Calculated properties

formula; system; theory; remark; result
methylated amorphous SiO2 (a model of SiOCH), with 2.8 Si-CH3 and 1.4 OH per nm², carrying the product of O-H* + Ru(dmbd)(CO)3 → O-Ru(CO)3(dmbd·H)*; reaction Ru(CO)3(dmbd·H)* + H2 → RuH(CO)3* + dmbd·H2, 1.45 nm² cell, gas at 10 Pa; transition-state theory on r2SCAN+rVV10; "not checked against measurements; a higher saddle may lie on the way; one patch of a glass that a learned potential made; the slab may have a lower form"; "Arrhenius E_a of the reaction from the adsorbed state at 250 °C 1.02 eV; log10 of the frequency factor for reaction of the adsorbed molecule in s⁻¹ at 250 °C 11.5; log k (base 10, k in s⁻¹) for the surface reaction from the adsorbed state at 250 °C 1.6; log10(k_−1/s⁻¹) for the reverse step at 250 °C 4.7; lg of the reactive collision probability at the surface at 250 °C -11.2"
H/Si(100)-(2×1) at one H per dimer atom; reaction Si-H* + SiH2I2 → Si-I* + SiH3I, 1.18 nm² cell, gas at 10 Pa; transition-state theory on ωB97M-V//r2SCAN+rVV10; r2SCAN+rVV10 missed its lab check on sticking probabilities; "Arrhenius E_a of the reaction from the adsorbed state at 250 °C 1.54 eV; log k (base 10, k in s⁻¹) for the surface reaction from the adsorbed state at 250 °C -1.7; log10(k_−1/s⁻¹) for the reverse step at 250 °C -3.6; lg of the reactive collision probability at the surface at 250 °C -14.9"
amorphous Si3N4 with 4.3 NH2 and 4.3 NH per 100 Å² of surface; "reaction N-[C3H7Cl2Si]* + HfCl4 → N-HfCl3* + [C3H7Cl2Si]Cl at a full inhibitor layer of trichloro(propyl)silane (bound by Si(nPr)Cl3 + H* → SiC3H7Cl2* + HCl; 2.6 per nm²), less one molecule per cell,, 1.16 nm² cell, gas at 10 Pa"; transition-state theory on HSE06-D3(BJ)//r2SCAN+rVV10; "not checked against measurements; an unconfirmed saddle; its edge-sharing tetrahedra may be unusually reactive; one patch of a glass that a learned potential made; the slab has a lower form; with estimated vibrations"; "Arrhenius E_a of the reaction from the adsorbed state at 250 °C 1.37 eV; log k (base 10, k in s⁻¹) for the surface reaction from the adsorbed state at 250 °C -0.1; log10(k_−1/s⁻¹) for the reverse step at 250 °C 1.4; lg of the reactive collision probability at the surface at 250 °C -12.5"
clean Ru(0001) surface; "reaction Si(nBu)(OH)3 → C4H11O3Si* + H* (by O-H scission; Si(nBu)(OH)3 = butyltrihydroxysilane), 1.01 nm² cell, gas at 10 Pa"; transition-state theory on rev-vdW-DF2//r2SCAN+rVV10; "this method missed its lab check on sticking probabilities; with estimated vibrations"; "Arrhenius E_a of the reaction from the adsorbed state at 250 °C 0.25 eV; log k (base 10, k in s⁻¹) for the surface reaction from the adsorbed state at 250 °C 10.4; log10(k_−1/s⁻¹) for the reverse step at 250 °C 3.6; lg of the reactive collision probability at the surface at 250 °C 0.0"
clean Cu(111) surface; "reaction HfCp(NMe2)3 → C11H22HfN3* + H* (by C-H scission; HfCp(NMe2)3 = (cyclopentadienyl)tris(dimethylamido)hafnium) at a full inhibitor layer of methanesulfonic acid (bound by MeSO3H → CH3SO3* + ½ H2; 5.4 per nm²), 1.48 nm² cell, gas at 10 Pa"; transition-state theory on r2SCAN+rVV10; "not checked against measurements; a spectator ligand has slipped on or left its metal; an unconfirmed saddle; the inhibitors move aside, over an unknown barrier; the reference layer relaxed to a lower form; with estimated vibrations"; "Arrhenius E_a of the reaction from the adsorbed state at 250 °C 1.62 eV; log10 of the frequency factor for reaction of the adsorbed molecule in s⁻¹ at 250 °C 12.7; log k (base 10, k in s⁻¹) for the surface reaction from the adsorbed state at 250 °C -2.9; log10(k_−1/s⁻¹) for the reverse step at 250 °C 1.9; lg of the reactive collision probability at the surface at 250 °C -16.0"
a-Al2O3 slab with 7.2 surface OH per nm²; "reaction [C6H6N]* + Mo(CO)6 → [C6H6N]Mo(CO)5* + CO at a full inhibitor layer of aniline (bound by aniline + OH* → C6H6N* + H2O; 4.5 per nm²), 1.11 nm² cell, gas at 10 Pa"; transition-state theory on rev-vdW-DF2//r2SCAN+rVV10; "not checked against measurements; from a constrained structure, not a true saddle; one patch of a glass that a learned potential made; the slab has a lower form; with estimated vibrations"; "Arrhenius E_a of the reaction from the adsorbed state at 250 °C 6.16 eV; log k (base 10, k in s⁻¹) for the surface reaction from the adsorbed state at 250 °C -47.1; lg of the reactive collision probability at the surface at 250 °C -61.9"
a-Ta2O5 slab with 4.7 surface OH per nm²; reaction O-H* + Ru(PhEt)(Et-chd) → O-Ru(PhEt)(Et-chd·H)* (Ru(PhEt)(Et-chd) = (1-ethyl-1,4-cyclohexadiene)(ethylbenzene)ruthenium), 1.27 nm² cell, gas at 10 Pa; transition-state theory on rev-vdW-DF2//r2SCAN+rVV10; "this method missed its lab check on sticking probabilities; a lower path may exist; a structure isn't fully relaxed; one patch of a glass that a learned potential made; the slab has a lower form; with estimated vibrations"; "Arrhenius E_a of the reaction from the adsorbed state at 250 °C 0.68 eV; log k (base 10, k in s⁻¹) for the surface reaction from the adsorbed state at 250 °C 5.2; log10(forward TOF / s⁻¹) at 250 °C, without the back reaction 1.6"
a-HfO2 slab with 6.7 surface OH per nm²; "reaction [C2H5O]* + Hf(OtBu)4 → OtBu* + [C2H5O]Hf(OtBu)3 (Hf(OtBu)4 = tetrakis(tert-butoxo)hafnium) at a full inhibitor layer of ethanol (bound by EtOH + OH* → C2H5O* + H2O; 5.9 per nm²), 1.19 nm² cell, gas at 10 Pa"; transition-state theory on optB88-vdW//r2SCAN+rVV10; "not checked against measurements; crowded by its periodic images; from a constrained structure, not a true saddle; one patch of a glass that a learned potential made; the constraint may raise the top; with estimated vibrations"; "Arrhenius E_a of the reaction from the adsorbed state at 250 °C 2.91 eV; log k (base 10, k in s⁻¹) for the surface reaction from the adsorbed state at 250 °C -19.3"
clean Mo(110) surface; "reaction GaMe3 → C3H8Ga* + H* (by C-H scission; GaMe3 = trimethylgallium) at a full inhibitor layer of butanethiol (bound by BuSH → C4H9S* + ½ H2; 5.9 per nm²), 1.54 nm² cell, gas at 10 Pa"; transition-state theory on optB88-vdW//r2SCAN+rVV10; "not checked against measurements; an unconfirmed saddle; with estimated vibrations"; "Arrhenius E_a of the reaction from the adsorbed state at 250 °C 2.66 eV; log k (base 10, k in s⁻¹) for the surface reaction from the adsorbed state at 250 °C -14.8; log10(k_−1/s⁻¹) for the reverse step at 250 °C 4.1; lg of the reactive collision probability at the surface at 250 °C -27.1"
bare W(110); "reaction Hf(MeCp)2Me2 → HfC13H15* + H* + H* + CH3* (in which further bonds part too; Hf(MeCp)2Me2 = dimethylbis(methylcyclopentadienyl)hafnium), 1.13 nm² cell, gas at 10 Pa"; transition-state theory on rev-vdW-DF2//r2SCAN+rVV10; "this method missed its lab check on sticking probabilities; a higher saddle may lie on the way; crowded by its periodic images; other bonds change too; the adsorbed molecule has a nearly broken bond; with estimated vibrations"; "Arrhenius E_a of the reaction from the adsorbed state at 250 °C 0.10 eV; log k (base 10, k in s⁻¹) for the surface reaction from the adsorbed state at 250 °C 12.4"
clean (100)-oriented TiN surface; "reaction BuCN → C5H8N* + H* (by C-H scission, on the surface's metal atoms; BuCN = pentanenitrile), 1.16 nm² cell, gas at 10 Pa"; transition-state theory on optB88-vdW//r2SCAN+rVV10; r2SCAN+rVV10 missed its lab check on sticking probabilities; "Arrhenius E_a of the reaction from the adsorbed state at 250 °C 1.27 eV; log k (base 10, k in s⁻¹) for the surface reaction from the adsorbed state at 250 °C 0.4; log10(k_−1/s⁻¹) for the reverse step at 250 °C 2.0; lg of the reactive collision probability at the surface at 250 °C -7.9"
bare Pt(111); "reaction [C6H6N]H* + Hf(NMe2)4 → [C6H6N]Hf(NMe2)3* + HNMe2 (Hf(NMe2)4 = tetrakis(dimethylamido)hafnium) at a full inhibitor layer of aniline (bound by aniline → aniline*; 1.8 per nm²), 1.67 nm² cell, gas at 10 Pa"; transition-state theory on rev-vdW-DF2//r2SCAN+rVV10; "not checked against measurements; with estimated vibrations"; "Arrhenius E_a of the reaction from the adsorbed state at 250 °C 0.65 eV; log k (base 10, k in s⁻¹) for the surface reaction from the adsorbed state at 250 °C 6.8; log10(k_−1/s⁻¹) for the reverse step at 250 °C 4.8; Arrhenius-form activation energy for release of the gaseous product from the surface at 250 °C 0.93 eV; log10 k_des (k_des in s⁻¹) for the gaseous product at 250 °C 8.6; lg of the reactive collision probability at the surface at 250 °C -6.3"
wurtzite CoO(0001) with 5.7 bridging OH per nm² (a model of native cobalt oxide); "reaction Ru(EtCp)2 → C14H17Ru* + H* (by C-H scission, and then H2O leaves to the gas; Ru(EtCp)2 = bis(ethylcyclopentadienyl)ruthenium) at a full inhibitor layer of aniline (bound by aniline + OH* → C6H6N* + H2O; 3.6 per nm²), less one molecule per cell,, 1.40 nm² cell, gas at 10 Pa"; transition-state theory on rev-vdW-DF2//r2SCAN+rVV10; "not checked against measurements; an unconfirmed saddle; the reference layer relaxed to a lower form; this method nearly closes the oxide's gap; with estimated vibrations"; "Arrhenius E_a of the reaction from the adsorbed state at 250 °C 1.93 eV; log k (base 10, k in s⁻¹) for the surface reaction from the adsorbed state at 250 °C -6.2; lg of the reactive collision probability at the surface at 250 °C -17.6"
amorphous TiO2 with 4.1 OH per nm²; "reaction O-H* + Hf(NMe2)4 → O-Hf(NMe2)3* + HNMe2 (Hf(NMe2)4 = tetrakis(dimethylamido)hafnium) at a full inhibitor layer of (dimethylamino)trimethylsilane (bound by SiMe3(NMe2) + H* → SiC3H9* + C2H7N; 3.4 per nm²), less one molecule per cell,, 1.46 nm² cell, gas at 10 Pa"; transition-state theory on optB88-vdW//r2SCAN+rVV10; "not checked against measurements; one patch of a glass that a learned potential made; with estimated vibrations"; "Arrhenius E_a of the reaction from the adsorbed state at 250 °C 0.02 eV; log k (base 10, k in s⁻¹) for the surface reaction from the adsorbed state at 250 °C 9.0; log10(k_−1/s⁻¹) for the reverse step at 250 °C 3.4; Arrhenius-form activation energy for release of the gaseous product from the surface at 250 °C 0.62 eV; log10 k_des (k_des in s⁻¹) for the gaseous product at 250 °C 12.0; lg of the reactive collision probability at the surface at 250 °C -0.3"
clean Co(0001) surface; "reaction MoO2Cl2 → MoOCl2* + O* at a full inhibitor layer of butanethiol (bound by BuSH → C4H9S* + ½ H2; 6.1 per nm²), 1.47 nm² cell, gas at 10 Pa"; transition-state theory on r2SCAN+rVV10; "not checked against measurements; from a constrained structure, not a true saddle; the inhibitors move aside, over an unknown barrier; the top may be a constrained point on the way into the layer; with estimated vibrations"; "Arrhenius E_a of the reaction from the adsorbed state at 400 °C 2.43 eV; log10 of the frequency factor for reaction of the adsorbed molecule in s⁻¹ at 400 °C 12.8; log k (base 10, k in s⁻¹) for the surface reaction from the adsorbed state at 400 °C -5.4; log10(k_−1/s⁻¹) for the reverse step at 400 °C -0.8; log10(forward TOF / s⁻¹) at 400 °C, without the back reaction -14.7"
a-WO3 surface (4.1 OH nm⁻²) representing the native oxide of tungsten; reaction O-H* + RuCp2 → O-Ru(C5H5)* + CpH (RuCp2 = bis(cyclopentadienyl)ruthenium), 1.46 nm² cell, gas at 10 Pa; transition-state theory on optB88-vdW//r2SCAN+rVV10; "r2SCAN+rVV10 missed its lab check on sticking probabilities; an approximate top, which may be no true saddle; one patch of a glass that a learned potential made; with estimated vibrations"; "Arrhenius E_a of the reaction from the adsorbed state at 250 °C 1.04 eV; log k (base 10, k in s⁻¹) for the surface reaction from the adsorbed state at 250 °C 3.0; log10(k_−1/s⁻¹) for the reverse step at 250 °C 11.6; lg of the reactive collision probability at the surface at 250 °C -4.2"
amorphous MoO3 surface bearing 4.1 OH groups per square nanometer, a model of the native oxide on Mo metal; "reaction [C2H3O2]* + HfCl4 → Cl* + [C2H3O2]HfCl3* at a full inhibitor layer of acetic acid (bound by AcOH + OH* → C2H3O2* + H2O; 4.1 per nm²), 1.46 nm² cell, gas at 10 Pa"; transition-state theory on rev-vdW-DF2//r2SCAN+rVV10; "not checked against measurements; a lower path may exist; a structure isn't fully relaxed; from a constrained structure, not a true saddle; one patch of a glass that a learned potential made; other bonds change too; the reference layer relaxed to a lower form; with estimated vibrations"; "Arrhenius E_a of the reaction from the adsorbed state at 250 °C 0.79 eV; log k (base 10, k in s⁻¹) for the surface reaction from the adsorbed state at 250 °C 5.5; log10(forward TOF / s⁻¹) at 250 °C, without the back reaction 1.5"
amorphous Si2N2O substrate exposing 1.7 NH2, 3.4 OH and 3.4 NH sites per square nanometer; reaction O-H* + B2H6 → O-BH2* + BH3* + H2 (with further changes of bonds), 1.18 nm² cell, gas at 10 Pa; transition-state theory on rev-vdW-DF2//r2SCAN+rVV10; "this method missed its lab check on sticking probabilities; a lower path may exist; its edge-sharing tetrahedra may be unusually reactive; one patch of a glass that a learned potential made; other bonds change too; the slab has a lower form"; "Arrhenius E_a of the reaction from the adsorbed state at 250 °C 0.75 eV; log k (base 10, k in s⁻¹) for the surface reaction from the adsorbed state at 250 °C 4.3; log10(k_−1/s⁻¹) for the reverse step at 250 °C 4.7; lg of the reactive collision probability at the surface at 250 °C -8.3"